Formula	System	Theory	Remark	Highest harmonic vibrational frequency of the defect atoms (host fixed) [cm-1]	net charge on that F (Bader partitioning) [e]
F on O's site in amorphous InGaZnO4 of low density (5.53 g/cm³)	charge +1, as a fluoride ion, with F bonded to Ga at 1.92 Å, Zn at 2.09 Å	r²SCAN	a learned potential made the glass	378	-0.78